Q: What does r2SCAN+rVV10 give for ThMn4P2 in P42/mnm?
A: The density ρ is 7.97 g/cc, the E_compound − E_competing phases is 24 meV/atom, the energy of cohesion is 4.62 eV per atom and the D(EF) is 0.67 per eV per atom.

Q: What does DFT-PBE give for Li8SnB in I4/mmm?
A: The density ρ is 1.78 g/cc, the energy of cohesion is 2.32 eV per atom and the D(EF) is 0.29 per eV per atom.